DFT results

PET-OMAD-S (machine-learned potential) predicts that AlB2-type hafnium diboride in P6/mmm, #191 has a lowest optical phonon at the zone centre (negative if imaginary) of 415.9 cm⁻¹.